Simulation summary

According to DFT-LDA, fluorite-type PtAl₂ (Fm3̄m) (+2% uniaxial strain along [111], other dimensions held) has a density of states within about 0.2 eV of the Fermi level of 0.395 states/eV per atom, a mean Fermi velocity of 9.913 10⁵ m/s, an energy relative to the unstrained cell of 4.564 meV/atom and a uniaxial stress, positive in tension of 4.062 GPa.

At the DFT (PBEsol) level, RhPtNiGa (F-43m) (+1.5% biaxial strain in the (110) plane) shows a density of states within about 0.2 eV of the Fermi level of 1.154 states/eV per atom, a mean Fermi velocity of 1.887 10⁵ m/s, a spin polarisation near the Fermi level of -64.70 %, a largest spin moment on one atom of 0.580 μB, a magnetocrystalline anisotropy (positive for an easy axis) of 0.013 meV/atom and a magnetocrystalline anisotropy per volume (positive for an easy axis) of 0.162 MJ/m³.

At the DFT (PBEsol) level, monoclinic ordered IrNiGe₁.₅Si₀.₅ (Pm) shows a density of states within about 0.2 eV of the Fermi level of 0.272 states/eV per atom.

At the MS-PBEl level, orthorhombic HfRh₅ (Cmmm) (+3% biaxial strain in the (100) plane, other dimensions held) shows a density of states within about 0.2 eV of the Fermi level of 1.109 states/eV per atom.

According to MS-B86bl, ScNiCoGe (F-43m) (at 15 GPa) has a density of states within about 0.2 eV of the Fermi level of 0.855 states/eV per atom and a mean Fermi velocity of 2.865 10⁵ m/s.

At the DFT (r2SCAN) level, hexagonal MnFe₆Ge (P6̄m2) (+3.6% uniaxial strain along [11-20]) (remark: doubtful: the cells may differ in a second way, such as a distortion that only some of them made, so their differences needn't come from the stated change) shows a density of states within about 0.2 eV of the Fermi level of 0.622 states/eV per atom.

According to HSEsol, orthorhombic Cr₂NiB₂ (Immm) has a density of states within about 0.2 eV of the Fermi level of 0.307 states/eV per atom.

At the LDA+SOC level, MgRuIn (Amm2) (-3.6% biaxial strain in the (001) plane) (remark: doubtful: the average over energy may be far from the value at the Fermi level itself, and can even change the other way) shows a density of states within about 0.2 eV of the Fermi level of 0.485 states/eV per atom.